According to DD-RSH-CAM, ordered Sr0.5Ca0.5S (R-3m) (+1% biaxial strain in the (10-10) plane) has a theoretical band gap of 4.05 eV.